First-principles data

Ca4Ir6O19 (No. 197) by DFT (r2SCAN) (remark: only rough, in a semimetal) => ratio of the second-greatest to the greatest of the three principal plasma energies 1